DFT results

crystal  case  method  remark  result
isolated neutral Br–Y atom pair  lowest electronic state found, head-on collision, vs. center-of-mass energy  scalar-relativistic PBE0  not checked against measurements  distance of closest approach (at 1 eV) 1.895 Å; distance of closest approach (at 3 eV) 1.829 Å; distance of closest approach (at 10 eV) 1.675 Å; distance of closest approach (at 30 eV) 1.455 Å; distance of closest approach (at 100 eV) 1.151 Å; distance of closest approach (at 300 eV) 0.876 Å
an isolated pair of neutral Xe and Au atoms  lowest electronic state found, head-on collision, by centre-of-mass energy  scalar-relativistic r²SCAN  not checked against measurements  distance of closest approach (at 1 eV) 2.280 Å; distance of closest approach (at 3 eV) 2.081 Å; distance of closest approach (at 10 eV) 1.827 Å; distance of closest approach (at 30 eV) 1.573 Å; distance of closest approach (at 100 eV) 1.288 Å; distance of closest approach (at 300 eV) 1.039 Å
an isolated pair of neutral N and Zn atoms  lowest electronic state found, head-on collision, by centre-of-mass energy  scalar-relativistic LDA  not checked against measurements  distance of closest approach (at 1000 eV) 0.3749 Å; distance of closest approach (at 3000 eV) 0.2319 Å
isolated neutral C–Ta atom pair  lowest electronic state found, head-on collision, vs. center-of-mass energy  scalar-relativistic PBE0  not checked against measurements  distance of closest approach (at 300 eV) 0.637 Å; distance of closest approach (at 1000 eV) 0.4369 Å; distance of closest approach (at 3000 eV) 0.2902 Å